DFT results

At the r2SCAN level, O2 Sc2 Te1 in No. 139 shows an energy above hull of 47 meV/atom, a cohesive energy of 6.21 eV/atom, a density of 5.11 g/cm³ and a formation energy with spin-orbit coupling of -3.002 eV/atom.
At the r2SCAN level, TiNbPtAl in Pmmm shows a mean Bader charge (Ti) of 1.25 e, a mean Bader charge (Nb) of 0.36 e, a mean Bader charge (Pt) of -2.46 e and a mean Bader charge (Al) of 0.84 e.
According to r2SCAN+rVV10, C6H18N8O6S2 in P-1 has a mean Bader basin volume (C) of 5.2 Å³, a mean Bader basin volume (H) of 2.4 Å³, a mean Bader basin volume (O) of 16.8 Å³, a mean Bader basin volume (N) of 14.8 Å³ and a mean Bader basin volume (S) of 29.9 Å³.
According to r2SCAN, Mg1 Mn2 Ni9 in No. 123 has a resistivity times mean free path along worst axis of 13.9 ×10⁻¹⁶ Ω m² and a spin polarisation of current of 35 %.